Computed values

ωB97X-D3(BJ) run on gaseous TaCl4I⁻, doublet, anion of: tetrachloroiodotantalum finished: largest Cl-Ta-I angle = 179 degrees